r2SCAN ΔSCF on r2SCAN+rVV10 geometries gives a surface N atom (bonded to 2 Si, and to Hf of the adsorbate; 1.4 Å below the adsorbate-free surface's top heavy atom) beside the adsorbed product of the step Hf-N-H* + TiCl4 → Hf-N-TiCl3* + HCl (earlier: HfCl4 binds at N-H and loses Cl as HCl, then NH3 replaces the grafted group's Cl with NH2, releasing HCl (three times)) on NH$_{2}$- and NH-covered beta-phase Si$_{3}$N$_{4}$(0001) (6.0 and 6.0 per nm², respectively) (coverage 0.67 per nm²) (remark: its lab check passed, but had no case like this; the product may have lower forms) a N 1s binding energy (referenced to the vacuum level of the adsorbate-free surface, calibrated to one measured line) of 399.78 eV, a N 1s CLS relative to the substrate component of -0.64 eV, an initial-state N 1s chemical shift referenced to the substrate signal of -0.49 eV and a N 1s core-level shift from the substrate line (final-state part only) of -0.15 eV.
RPBE ΔSCF on r2SCAN+rVV10 geometries gives a surface N atom (bonded to 3 Ti, and to B of the adsorbate; 0.1 Å above the adsorbate-free surface's top heavy atom) beside the adsorbed product of the step N-H* + BCl3 → N-BCl2* + HCl on TiN(111), with a full layer of NH in the places of the next N (coverage 1.08 per nm²) (remark: its lab check passed, but had no case like this; an idealized termination; the product may have lower forms) an E$_{B}$(N 1s) (E$_{F}$ = 0, calibrated to one experimental line) of 396.73 eV and a N 1s CLS relative to the substrate component of -0.49 eV.
HSE06 ΔSCF on r2SCAN+rVV10 geometries predicts that an N atom (in NH2; bonded to 2 H, and to 2 Ga of the surface) of the adsorbed product of the step NH3 → NH2* + H* (NH3 dissociates at a bond to H) on clean GaN(10$\bar{1}$0) (coverage 1.01 per nm²) (remark: its lab check passed, but had no case like this; the product may have lower forms) has a N 1s binding energy (referenced to the vacuum level of the adsorbate-free surface, calibrated to one measured line) of 403.62 eV and a N 1s CLS relative to the substrate component of 1.83 eV.
PBEsol ΔSCF on r2SCAN+rVV10 geometries gives an N atom (in C8H21N2Si; bonded to 2 C and Si) of reacted SiH2(NEt2)2 (split into C8H21N2Si (on Cu and O) and H (on Cu)) on clean Cu$_{2}$O(111) (coverage 0.81 per nm²) (remark: its lab check passed, but had no case like this; another termination may be more stable; the surface is metastable, as it has a lower form; includes a rearrangement of the slab; other products may be lower) a N 1s binding energy (referenced to the vacuum level of the adsorbate-free surface, calibrated to one measured line) of 404.01 eV.
PBEsol ΔSCF on r2SCAN+rVV10 geometries predicts that an N atom (bonded to 2 C and Ta, and to Si of the surface) of intact adsorbed Ta(NMe2)5 on (2×1)-reconstructed Si(100) surface with each dimer atom capped by one F (coverage 0.85 per nm²) (remark: its lab check passed, but had no case like this; at best metastable, as a reacted form is lower) has a N 1s binding energy (referenced to the vacuum level of the adsorbate-free surface, calibrated to one measured line) of 405.16 eV.
PBEsol ΔSCF on r2SCAN+rVV10 geometries gives an N atom (in C8H23N2Si; bonded to H, 2 C and Si) of reacted SiH2(NEt2)2 (turned into C8H23N2Si (with H from the slab, on Ru)) on H_fcc/Ru(0001) at θ_H = 1 (coverage 0.63 per nm²) (remark: its lab check passed, but had no case like this; other products may be lower) an E$_{B}$(N 1s) (E$_{F}$ = 0, calibrated to one experimental line) of 400.87 eV.
HSE06 ΔSCF on r2SCAN+rVV10 geometries gives an N atom (in C6H20N4Ta; bonded to 2 C and Ta; one of 2 alike) of the adsorbed product of the step O-Ta(NMe2)4* + NH3 → O-Ta(NH2)(NMe2)3* + HNMe2 (earlier: Ta(NMe2)5 binds at O-H and loses NMe2 as HNMe2) on (101) face of alpha-cristobalite SiO$_{2}$ carrying 4.9 hydroxyls per square nanometre as single silanols (coverage 0.61 per nm²) (remark: its lab check passed, but had no case like this; the product may have lower forms) a N 1s binding energy (referenced to the vacuum level of the adsorbate-free surface, calibrated to one measured line) of 403.73 eV.
r2SCAN ΔSCF on r2SCAN+rVV10 geometries gives an N atom (bonded to H and 2 C, and to Mo of the surface) of intact adsorbed HNEt2 on bare Mo(110) surface (coverage 0.89 per nm²) (remark: its lab check passed, but had no case like this) an E$_{B}$(N 1s) (E$_{F}$ = 0, calibrated to one experimental line) of 399.84 eV.
r2SCAN ΔSCF on r2SCAN+rVV10 geometries predicts that an N atom (bonded to 2 C and Si; one of 2 alike) of intact adsorbed SiH2(NEt2)2 on bare Ir(111) (coverage 0.63 per nm²) (remark: its lab check passed, but had no case like this; at best metastable, as a reacted form is lower) has an E$_{B}$(N 1s) (E$_{F}$ = 0, calibrated to one experimental line) of 397.98 eV.
HSE06 ΔSCF on r2SCAN+rVV10 geometries predicts that an N atom (bonded to 2 C and Hf; one of 2 alike) of intact adsorbed HfCp(NMe2)3 on hydroxylated (001) face of anatase-phase TiO$_{2}$ bearing 4.7 terminal OH groups per square nanometer (coverage 0.78 per nm²) (remark: its lab check passed, but had no case like this; the real surface's full reconstruction is left out; at best metastable, as a reacted form is lower) has a N 1s binding energy (referenced to the vacuum level of the adsorbate-free surface, calibrated to one measured line) of 402.98 eV.
r2SCAN ΔSCF on r2SCAN+rVV10 geometries gives an N atom (in C7H12NZr; bonded to 2 C and Zr, and to Zr of the surface) of the adsorbed product of the step O-Zr(C5H5)(NMe2)2* → O-ZrH(C5H5)(NMe2)* + MeN=CH2 (earlier: ZrCp(NMe2)3 binds at O-H and loses NMe2 as HNMe2) on hydroxylated monoclinic ZrO2(-111), with 4.5 bridging OH per nm² (coverage 0.75 per nm²) (remark: its lab check passed, but had no case like this; the product may have lower forms) a N 1s binding energy (referenced to the vacuum level of the adsorbate-free surface, calibrated to one measured line) of 402.57 eV.
r2SCAN ΔSCF on r2SCAN+rVV10 geometries predicts that an N atom (in C11H24HfN3; bonded to 2 C and Hf; accepting an H bond from O) of reacted HfCp(NMe2)3 (turned into C11H24HfN3 (with H from the slab, on Hf and O)) on hydroxylated monoclinic HfO$_{2}$(001) surface (7.6 bridging OH/nm²) (coverage 0.95 per nm²) (remark: its lab check passed, but had no case like this; other products may be lower) has a N 1s binding energy (referenced to the vacuum level of the adsorbate-free surface, calibrated to one measured line) of 403.39 eV.